First-principles data

monoclinic HfO2 (P21/c), ruthenium interstitial, charge 0, atom: Hf with 7 O at 2.13 to 2.26 Å and 1 Ru at 2.46 Å, 2.5 Å from the defect by HSE06 ΔSCF on r2SCAN geometries (remark: such values missed their lab check, which had only other elements; the frozen core may make Hf's shifts 10 to 20% too large; less sure, as charge may have moved towards the hole) → Hf 4f binding energy shift with respect to the pristine bulk -0.71 eV